DFT results

## AgAuZn6 [R-3], 197Au Mössbauer spectrum
r2SCAN results
Mössbauer quadrupole splitting of gold: 1.61 mm/s
electric field gradient Vzz at Au: 15.1 ×10²¹ V/m²
gold electric field gradient (EFG) asymmetry parameter: 0.01

## Ca3Au2As [P-3m1], 197Au Mössbauer spectrum
r2SCAN results
Mössbauer quadrupole splitting of gold: -0.14 mm/s
electric field gradient Vzz at Au: -1.36 ×10²¹ V/m²
gold electric field gradient (EFG) asymmetry parameter: 0.00

## SrRhIrP2 [P3221], 193Ir Mössbauer parameters
r2SCAN results
Mössbauer quadrupole splitting of iridium: 2.45 mm/s
electric field gradient Vzz at Ir: 15.2 ×10²¹ V/m²
iridium electric field gradient (EFG) asymmetry parameter: 0.51

## Ca2Rh3IrSb4 [P-4m2], 193Ir Mössbauer spectrum
r2SCAN results
Mössbauer quadrupole splitting of iridium: -0.77 mm/s
electric field gradient Vzz at Ir: -4.96 ×10²¹ V/m²
iridium electric field gradient (EFG) asymmetry parameter: 0.00

## Sc3PtAuIn3 [P-6], 197Au Mössbauer parameters
r2SCAN results
Mössbauer quadrupole splitting of gold: 1.40 mm/s
electric field gradient Vzz at Au: 13.2 ×10²¹ V/m²
gold electric field gradient (EFG) asymmetry parameter: 0.00

## Sr2Ir(OH)8 [P21/c], 193Ir Mössbauer spectrum
r2SCAN results
Mössbauer quadrupole splitting of iridium: -5.75 mm/s
electric field gradient Vzz at Ir: -34.2 ×10²¹ V/m²
iridium electric field gradient (EFG) asymmetry parameter: 0.76

## Li4Au2CdAl [P-4m2], 197Au Mössbauer parameters
r2SCAN results
Mössbauer quadrupole splitting of gold: 0.78 mm/s
electric field gradient Vzz at Au: 6.81 ×10²¹ V/m²
gold electric field gradient (EFG) asymmetry parameter: 0.70

## Zr3CoAu [C2/m], 197Au Mössbauer parameters
r2SCAN results
Mössbauer quadrupole splitting of gold: 0.54 mm/s
electric field gradient Vzz at Au: 4.82 ×10²¹ V/m²
gold electric field gradient (EFG) asymmetry parameter: 0.61

## La2Mg4IrAu [Amm2], 193Ir Mössbauer spectrum
r2SCAN results
Mössbauer quadrupole splitting of iridium: 5.20 mm/s
electric field gradient Vzz at Ir: 30.7 ×10²¹ V/m²
iridium electric field gradient (EFG) asymmetry parameter: 0.78

## Sc2MgIr2 [Immm], 193Ir Mössbauer parameters
r2SCAN results
Mössbauer quadrupole splitting of iridium: -5.72 mm/s
electric field gradient Vzz at Ir: -36.1 ×10²¹ V/m²
iridium electric field gradient (EFG) asymmetry parameter: 0.41

## BaAu2ZnAl [I-4m2], 197Au Mössbauer spectrum
r2SCAN results
Mössbauer quadrupole splitting of gold: 1.10 mm/s
electric field gradient Vzz at Au: 9.76 ×10²¹ V/m²
gold electric field gradient (EFG) asymmetry parameter: 0.63

## Zr2AuIn [I4/mmm], 197Au Mössbauer parameters
r2SCAN results
Mössbauer quadrupole splitting of gold: -1.79 mm/s
electric field gradient Vzz at Au: -16.9 ×10²¹ V/m²
gold electric field gradient (EFG) asymmetry parameter: 0.00

## YScAgAu [P4mm], 197Au Mössbauer spectrum
r2SCAN results
Mössbauer quadrupole splitting of gold: -1.10 mm/s
electric field gradient Vzz at Au: -10.4 ×10²¹ V/m²
gold electric field gradient (EFG) asymmetry parameter: 0.00

## Y3Au2Ga7 [Cmmm], 197Au Mössbauer parameters
r2SCAN results
Mössbauer quadrupole splitting of gold: -0.58 mm/s
electric field gradient Vzz at Au: -5.09 ×10²¹ V/m²
gold electric field gradient (EFG) asymmetry parameter: 0.69

## IrPdPt [C2/m], 193Ir Mössbauer parameters
r2SCAN results
Mössbauer quadrupole splitting of iridium: -0.37 mm/s
electric field gradient Vzz at Ir: -2.29 ×10²¹ V/m²
iridium electric field gradient (EFG) asymmetry parameter: 0.55

## BaCaAu2Al2 [P-3m1], 197Au Mössbauer parameters
r2SCAN results
Mössbauer quadrupole splitting of gold: 2.36 mm/s
electric field gradient Vzz at Au: 22.3 ×10²¹ V/m²
gold electric field gradient (EFG) asymmetry parameter: 0.00

## Au2Zn8Ga [C2/m], 197Au Mössbauer parameters
r2SCAN results
Mössbauer quadrupole splitting of gold: -1.07 mm/s
electric field gradient Vzz at Au: -9.88 ×10²¹ V/m²
gold electric field gradient (EFG) asymmetry parameter: 0.39

## CaAgAu [C2/m], 197Au Mössbauer spectrum
r2SCAN results
Mössbauer quadrupole splitting of gold: 1.99 mm/s
electric field gradient Vzz at Au: 17.6 ×10²¹ V/m²
gold electric field gradient (EFG) asymmetry parameter: 0.64

## RuIrZn6 [Pmm2], 193Ir Mössbauer parameters
r2SCAN results
Mössbauer quadrupole splitting of iridium: -0.92 mm/s
electric field gradient Vzz at Ir: -5.95 ×10²¹ V/m²
iridium electric field gradient (EFG) asymmetry parameter: 0.19

## LaRhAuGe2 [P4/nmm], 197Au Mössbauer parameters
r2SCAN results
Mössbauer quadrupole splitting of gold: -0.78 mm/s
electric field gradient Vzz at Au: -7.33 ×10²¹ V/m²
gold electric field gradient (EFG) asymmetry parameter: 0.00

## MnFeIr4Ga2 [P4/mmm], 193Ir Mössbauer parameters
r2SCAN results
Mössbauer quadrupole splitting of iridium: -0.35 mm/s
electric field gradient Vzz at Ir: -2.08 ×10²¹ V/m²
iridium electric field gradient (EFG) asymmetry parameter: 0.79

## Ir2Sn3 [C2/c], 193Ir Mössbauer parameters
r2SCAN results
Mössbauer quadrupole splitting of iridium: 2.76 mm/s
electric field gradient Vzz at Ir: 16.3 ×10²¹ V/m²
iridium electric field gradient (EFG) asymmetry parameter: 0.78

## TlAuCl2F2 [C2/c], 197Au Mössbauer parameters
r2SCAN+rVV10 results
Mössbauer quadrupole splitting of gold: 1.04 mm/s
electric field gradient Vzz at Au: 9.77 ×10²¹ V/m²
gold electric field gradient (EFG) asymmetry parameter: 0.07

## Y3IrAgAuIn3 [P-6], 197Au Mössbauer parameters
r2SCAN results
Mössbauer quadrupole splitting of gold: 3.41 mm/s
electric field gradient Vzz at Au: 32.1 ×10²¹ V/m²
gold electric field gradient (EFG) asymmetry parameter: 0.00